Computed values

When an O vacancy near the interface of GeO2 on Ge(001) (2.1 Å into the amorphous GeO2 from interface 1, total charge 0, reaction: Ge-Ge + HF → Ge-F + H-Ge) is calculated with r²SCAN (remark: one path at one site in one model; not checked against measurements), the activation energy for the reverse reaction, Ea,r is 1.59 eV.
When the etch step (*N)2Si(OH)2 + HF(g) → (*N)SiF(OH)2 + *NH (HF breaking the Si-N back bond; once the site has reacted with 1 H2O; the site also has a dative bond to *NH2) on NH2/NH-terminated β-Si3N4(0001) (6.0 NH2/nm², 6.0 NH/nm²) (in-plane cell area of 1.50 nm²) is calculated with rev-vdW-DF2//r2SCAN+rVV10 (remark: r2SCAN+rVV10 missed its lab check on barriers; a higher saddle may lie on the way; a lower path may exist; includes the relief of any strain from the step before; other bonds change too), the ΔE‡_rev is 2.20 eV.
When the reaction Ga(C2H5)3(g) + H* → Ga(C2H5)2* + C2H6(g) (exchange with a surface group; the molecule's C atom bonds to the surface group's H atom, and the rest of the molecule stays on the surface) at a surface N adatom on H-covered AlN(0001)-2×2 with N adatoms (1.00 nm² cell) is calculated with ωB97M-V//r2SCAN+rVV10 (remark: not checked against measurements; a higher saddle may lie on the way; a lower path may exist; the saddle covers only a later part of the step; the saddle covers only part of the step), the reverse reaction barrier relative to the adsorbed product state is 0.91 eV.
We ran r²SCAN on oxygen vacancy near the HfO2/Si(001) interface (1.1 Å into the amorphous HfO2 from interface 1, the upper (001) face of Si against HfO2, total charge +2, reaction: H in the O vacancy + H on a nearby anion → the vacancy + H2) (remark: one path at one site in one model; the H2 is bound to the site; the end is hardly a minimum; not checked against measurements) and found that its activation energy for the reverse reaction, Ea,r is 0.00 eV and its EFS − EIS is 2.70 eV.
We ran HISS on a regular Si–Si linkage near the (001) Si/SiO2 interface (model #3) (1.6 Å into the Si from interface 1, total charge 0, reaction: Si-Si + H2S → Si-SH + H-Si) (remark: one path at one site in one model; an end point may not be fully relaxed; more than one step, with one saddle converged; the products have a lower arrangement; not checked against measurements) and found that its activation energy for the reverse reaction, Ea,r is 1.14 eV.
We ran r2SCAN+rVV10 on the etch step (*Si)2(*SiH)SiH + Br(g) → (*Si)2(*SiH)Si• + HBr(g) (Br• taking H) on (2×1) Si(100) with one hydrogen atom chemisorbed on each atom of the surface dimers (in-plane cell area of 1.18 nm²) (remark: this method missed its lab check on barriers; a barrierless path may exist; a lower path may exist; semilocal DFT tends to lower or remove radicals' barriers; the product is barely a minimum; the saddle may be that of another motion) and found that its activation energy of the reverse reaction starting from the adsorbed products is 0.00 eV and its overall barrier height (greatest energy of any state above any preceding one, desorption steps included) is 0.30 eV.
We ran RPBE//r2SCAN+rVV10 on the etch step *ZnF + HF(g) → *ZnF-F + H (on 1 S) (HF splitting its H-F bond; once the site has reacted with 1 HF) on bare zinc-blende ZnS(110) (cell area 1.22 nm²) (remark: not checked against measurements; a barrierless path may exist; a higher saddle may lie on the way; the saddle covers only a later part of the step; the saddle covers only part of the step) and found that its backward reaction barrier is 0.24 eV.
When the ligand transfer Cl* + HCOOH → HCOO* + HCl, which hands HCOO to a top Ga atom (originally bonded to 3 N and 2 Cl) on GaN(0001) at θ(Cl) = 0.75 ML with respect to top-layer Ga (cell area 1.05 nm²) is calculated with RPBE//r2SCAN+rVV10 (remark: r2SCAN+rVV10 missed its lab check on barriers; a higher saddle may lie on the way; other bonds change too; the polar slab has an unscreened field), the activation energy of the reverse reaction, measured from the adsorbed products is 0.10 eV.
We ran RPBE on a regular Al-Sn bond near the interface of amorphous Al2O3 on SnO(001) (0.7 Å into the SnO from interface 1, total charge 0, reaction: Al-Sn + HF → Al-F + H-Sn) (remark: one path at one site in one model; may include a change elsewhere in the stack; more than one step, with one saddle converged; the end differs between HSE06 and r2SCAN; not checked against measurements) and found that its activation energy for the reverse reaction, Ea,r is 1.60 eV.
We ran HISS on a dangling bond of As3≡Ga• type near the GaAs(110)/HfO2 interface (1.0 Å into the GaAs from interface 1, the upper (110) face of GaAs against HfO2, total charge +1, reaction: Ga-H → bare Ga + H in a nearby bond) (remark: one path at one site in one model; the bonds that change differ from those named; not checked against measurements) and found that its activation energy for the reverse reaction, Ea,r is 0.28 eV.
We ran r²SCAN on a threefold-coordinated Ga atom with one dangling bond and three N neighbours, near the interface between SiO2 and the polar faces of Al0.25Ga0.75N (0.6 Å into the Al0.25Ga0.75N from interface 1, the metal face, (0001), of Al0.25Ga0.75N against SiO2, total charge 0, reaction: among the atoms of Ga• + H2O, a step that breaks Ga-O and O-H and forms Al-O, Ga-H, Ga-O and Ga-O) (remark: one path at one site in one model; a more direct path may be much lower; may include a change elsewhere in the stack; the products have a lower arrangement; not checked against measurements) and found that its activation energy for the reverse reaction, Ea,r is 0.04 eV.
We ran HISS on near-interface V_O, SiO2 on Si-strained Si0.75Ge0.25(001) (5.7 Å into the amorphous SiO2 from interface 1, total charge +1, reaction: Si-H-Si → Si-Si + H on a nearby anion) (remark: one path at one site in one model; the products have a lower arrangement; not checked against measurements) and found that its activation energy for the reverse reaction, Ea,r is 1.59 eV and its EFS − EIS is 1.17 eV.
When the etch step *Ta + *OH + HCl(g) + H2O(g) → *Ta-Cl + H2O(g) + H2O(g) (HCl turning OH into H2O, with H2O as the proton's relay) on amorphous Ta2O5 with 4.7 OH per nm² (at a site with one Ta that starts bonded to O at 1.90, O at 1.90, O at 1.90, O at 2.04, O at 2.09 and O at 2.10 Å, 1.27 nm² cell) is calculated with rev-vdW-DF2//r2SCAN+rVV10 (remark: not checked against measurements; a higher saddle may lie on the way; one patch of a glass that a learned potential made; the saddle covers only a later part of the step; the saddle covers only part of the step; the surface is metastable, as it has a lower form), the activation energy of the reverse reaction starting from the adsorbed products is 0.07 eV.
When a Si dangling bond (backed by two Si and one O) near the interface of Al2O3 on Si(001) (0.6 Å into the Si from interface 2, the lower (001) face of Si against Al2O3, total charge 0, reaction: Si• + NH3 → Si-NH2 + H) is calculated with LC-ωPBE (remark: one path at one site in one model; the bonds that change differ from those named; the released atom ends up bonded, not free; not checked against measurements), the activation energy for the reverse reaction, Ea,r is 1.21 eV.
When a Si dangling bond (backed by three C) near the interface of nitrided SiO2 on the polar faces of 4H-SiC (0.7 Å into the 4H-SiC from interface 1, the Si face, (0001), of 4H-SiC against nitrided SiO2, total charge 0, reaction: Si-F + H2O → Si-OH + HF) is calculated with HISS (remark: one path at one site in one model; an end point may not be fully relaxed; not checked against measurements), the activation energy for the reverse reaction, Ea,r is 1.58 eV.
When the reaction O-H* + BCl3 → O-BCl2* + HCl (first ligand exchange) on chlorinated α-Al2O3(0001), with 5.1 terminal Cl and 5.1 bridging OH per nm² (1.37 nm² cell) is calculated with r2SCAN+rVV10 (remark: this method missed its lab check on barriers; other bonds change too), the reverse barrier height measured from the adsorbed product state is 0.85 eV.
When an O vacancy near the interface of orthorhombic Hf0.5Zr0.5O2(100) on amorphous SiO2 (0.6 Å into the amorphous SiO2 from interface 1, total charge +2, reaction: H in the O vacancy + H on a nearby anion → the vacancy + H2) is calculated with HISS (remark: one path at one site in one model; the climb out of an intermediate well exceeds this barrier; more than one step, with one saddle converged; the products have a lower arrangement; not checked against measurements), the activation energy for the reverse reaction, Ea,r is 0.52 eV.
We ran r²SCAN on a Ge dangling bond with two Ge and one Si back-bond near the SiO2/Si0.25Ge0.75(001) interface, the Si0.25Ge0.75 relaxed (0.5 Å into the Si0.25Ge0.75 from interface 2, total charge 0, reaction: Ge-H + H2O → Ge-OH + H2) (remark: one path at one site in one model; the products have a lower arrangement; not checked against measurements) and found that its activation energy for the reverse reaction, Ea,r is 1.05 eV and its EFS − EIS is 1.03 eV.
When near-interface V_O, SiO2 on Si-strained Si0.5Ge0.5(001) (0.9 Å into the Si0.5Ge0.5 from interface 1, total charge 0, reaction: Si-Si + H2O → Si-OH + H-Si) is calculated with RPBE (remark: one path at one site in one model; the bonds that change differ from those named; not checked against measurements), the activation energy for the reverse reaction, Ea,r is 1.30 eV.
We ran ωB97M-V//r2SCAN+rVV10 on the ligand transfer F* + SiHCl(CH3)2 → Cl* + SiHF(CH3)2, which hands Cl to a top Pb atom (originally bonded to 7 F) on PbF2(111) in the β phase (cell area 1.35 nm²) (remark: r2SCAN+rVV10 missed its lab check on barriers; may include a rearrangement of the surface) and found that its activation energy of the reverse reaction, measured from the adsorbed products is 1.23 eV.
When a dangling bond on an In atom bonded to two P and one O, close to the interface of In-terminated InP(001) with Al2O3 (0.4 Å into the InP from interface 2, the lower cation-terminated (001) face of InP against Al2O3, total charge 0, reaction: In-H → H in one of that atom's back bonds) is calculated with HSE (remark: one path at one site in one model; the bonds that change differ from those named; the products have a lower arrangement; not checked against measurements), the activation energy for the reverse reaction, Ea,r is 0.88 eV and the EFS − EIS is 0.33 eV.
When a Ga dangling bond (backed by two Sb and one O) near the interface of Al2O3 on Ga-terminated GaSb(001) (0.2 Å into the GaSb from interface 1, the upper cation-terminated (001) face of GaSb against Al2O3, total charge 0, reaction: Ga• + HF → Ga-F + H) is calculated with LC-ωPBE (remark: one path at one site in one model; the released atom ends up bonded, not free; an end point may not be fully relaxed; the climb out of an intermediate well exceeds this barrier; more than one step, with one saddle converged; the products have a lower arrangement; not checked against measurements), the activation energy for the reverse reaction, Ea,r is 1.30 eV.
We ran RPBE//r2SCAN+rVV10 on the etch step *PH2 + *PH → *P + PH3(g) (PH3 forming from PH2 and a neighbouring PH; once the site has reacted with 3 HBr) on bare InP(110) (1.47 nm² cell) (remark: not checked against measurements; a higher saddle may lie on the way; the initial surface may have a lower form; the reference surface relaxed to a lower form; the saddle covers only a later part of the step; the saddle covers only part of the step) and found that its activation energy of the reverse reaction, measured from the adsorbed products is 0.26 eV.
When an unsaturated Ga bond with As_2O back-bonds near the interface of Al2O3 on cation-terminated In0.5Ga0.5As(001) (0.5 Å into the In0.5Ga0.5As from interface 2, the lower cation-terminated (001) face of In0.5Ga0.5As against Al2O3, total charge 0, reaction: among the atoms of Ga-H + H′2, a step that breaks In-H and H-H and forms Ga-H, In-O and H-H) is calculated with HSE (remark: one path at one site in one model; a more direct path may be much lower; not checked against measurements), the activation energy for the reverse reaction, Ea,r is 0.76 eV.